Calculated properties

crystal  space group  system  method  remark  result
Rh  Fm-3m  uniaxial tension along [100] superimposed on a constant hydrostatic pressure of 4 GPa, other stress components relaxed, stress and strain relative to the hydrostatic state  r2SCAN  run without spin, though a magnetic state lies lower at the highest stress; past the first instability in r2SCAN  dilatation at 27.5% applied strain in tension 12.6 %; dilatation at 30% applied strain in tension 14.0 %; dilatation at 32.5% applied strain in tension 15.4 %; dilatation at 35% applied strain in tension 16.9 %; dilatation at 37.5% applied strain in tension 18.3 %
alpha-cristobalite SiO2 (101) surface, single silanol coverage 4.9 /nm²  -  reaction O-H* + WF6 → O-WF5* + HF (first ligand exchange), surface cell area 1.63 nm²  r2SCAN+rVV10  -  q_B(reacting W, TS) 3.46 e; q_B(reacting F, TS) -0.69 e
monoclinic ZrO2  P21/c  Nb on Zr's site next to Si on Zr's site, charge -1, C1 symmetry, local vibrational mode: the 2nd highest of 2, mainly a stretch of O-Si  r2SCAN  its lab check passed, but had no case like this  vibrational frequency in the harmonic approximation 863 cm⁻¹; harmonic wavenumber for ²⁸Si → ³⁰Si isotopic substitution at the Si atom of the defect 856 cm⁻¹; harmonic LVM frequency with one ¹⁶O located 1.65 Å from the defect Si replaced by ¹⁸O 835 cm⁻¹
amorphous oxide with a metal composition of In:Ga:Zn = 1:1:2  -  Zn atom (bonded to 4 O; 3.75 Å from the defect) at interstitial H (charge -1; as a hydroxyl; nearest metals Zn at 2.5 Å, Zn at 2.6 Å, Ga at 2.9 Å, In at 3.4 Å and Ga at 3.5 Å)  HSE06 on r2SCAN geometries  such values missed their lab check; a learned potential made the glass; metals trap two of the electrons, and in HSE06 such forms are almost never as stable as charge +1  C_Q(⁶⁷Zn) 15.2 MHz
bcc Mo Σ11 (332)[1-10] symmetric tilt grain boundary containing P  -  best interstitial site found, one segregated atom per 0.93 nm² of boundary plane  r2SCAN  this method missed its lab check  E_seg relative to a substitutional site in bulk Mo (negative if bound) -1.43 eV
gas-phase EI fragmentation CH3CCl3 + e⁻ → [CH3CCl2]⁺ + Cl + 2e⁻  -  parent molecule: 1,1,1-trichloroethane  r2SCAN-D4//ωB97X-D3(BJ)  -  thermodynamic threshold (T = 0 K) 10.60 eV
the reaction Ta(CH3C(CH2)CH3)I4* → TaI4* + CH3C(CH2)CH3* on Al-terminated Al3Ta(110)  -  -  harmonic transition-state theory on r2SCAN+rVV10//rev-vdW-DF2  the same calculation in rev-vdW-DF2 missed its lab check on barriers; close to its periodic image, so may depend on the cell's size  log₁₀ of the forward rate constant k_f (s⁻¹) at 200 °C 8.4; log₁₀ of the forward rate constant k_f (s⁻¹) at 300 °C 9.2; log₁₀ of the forward rate constant k_f (s⁻¹) at 400 °C 9.7; log10 of the reverse rate constant in s⁻¹ at 300 °C, per site at unit coverages -1.0
BCl3/Cu2O(111) adsorption system with a bare substrate  -  not dissociated, surface concentration 0.81E14 cm-2  r2SCAN+rVV10  the surface is metastable, as it has a lower form  surface deformation energy 1.23 eV; adsorbate preparation energy 2.25 eV; interaction energy of the strained adsorbate and surface in the distortion/interaction analysis -6.10 eV; nonlocal dispersion contribution to the adsorption energy -0.36 eV; ΔZPE_ads 0.03 eV; highest harmonic wavenumber of the adsorbate 1060 cm⁻¹
Ni5Al3  Cmmm  substitutional Al on the Ni sublattice paired with a single Ni vacancy, axes labelled so that a is shorter than b  RPBE + transition-state theory with r2SCAN vibrations  the same calculation in r2SCAN missed its lab check on diffusion in compounds; a lower path may exist  log₁₀ of the defect's own diffusivity parallel to b (cm²/s, not multiplied by defect concentration) at 300 °C -18.9
gas-phase dissociation Zn(OSiMe3)⁺ (rearranged) → Zn⁺ + OSiMe3  -  -  ωB97M-V//ωB97X-D3(BJ)  not checked against measurements  dissociation energy (T = 0 K) 5.36 eV
gas-phase reaction Al(CH3CH(CH2)CH3)2Cp → AlCp + CH3CH(CH3)CH2CH2CH(CH3)CH3  -  -  ωB97M-V//PBE0-D3(BJ)  not checked against measurements  molar enthalpy of reaction at 298 K 28.5 kJ/mol
shorted MIM structure with VN(001) plates and a (001)-oriented P4mm BaTiO3 insulator  -  17 cation planes thick, ending in BaO, rock-salt VN strained to fit the film, abrupt single-domain model, planes counted from the interface that the polarization points away from  r2SCAN+rVV10  not checked against measurements  electronic density of states D(E_F) in cation layer 1 0.050 per eV per cation; electronic density of states D(E_F) in cation layer 2 0.46 per eV per cation; electronic density of states D(E_F) in cation layer 3 0.0061 per eV per cation; electronic density of states D(E_F) in cation layer 4 0.52 per eV per cation; electronic density of states D(E_F) in cation layer 5 0.0050 per eV per cation; electronic density of states D(E_F) in cation layer 6 0.29 per eV per cation
reaction WO2H2(g) → W(O)H2(g) + O(g)  -  -  r2SCAN-D4//ωB97X-D3(BJ)  not checked against measurements  bond cleavage energy at 0 K 7.69 eV
amorphous In-Zn mixed oxide with a molar In-to-Zn ratio of 1:1  -  O atom (bonded to 2 In and 2 Zn at 1.97 to 2.40 Å), pristine, quenched model 2  r2SCAN  such values missed their lab check; a learned potential made the glass  electric quadrupole coupling constant C_Q of the O-17 nucleus 3.73 MHz; EFG asymmetry parameter η 0.39
halite-type Al0.75Sc0.25N with lutetium replacing 2.08% of the host cations  -  zero stress, one Al35Sc12LuN48 special quasirandom structure (SQS)  PBEsol  the same calculation in HSE06 missed its lab check  calculated E_gap (counting any defect levels) 1.37 eV
NiAl  Pm-3m  Ni vacancy  r2SCAN  -  ΔV_rel, 108-site supercell -2.9 Å^3